Calculated properties

* MnRu5Al6 in Cmmm: r2SCAN meta-GGA states at the Fermi level 0.40 per eV per atom
* CoGa$_{4}$Ni$_{2}$Y in R$\bar{3}$m, No. 166: r2SCAN meta-GGA states at the Fermi level 0.42 per eV per atom
* AuSi in C2/m, No. 12: r2SCAN meta-GGA states at the Fermi level 0.16 per eV per atom
* MgCu4Al in F-43m: r2SCAN meta-GGA states at the Fermi level 0.44 per eV per atom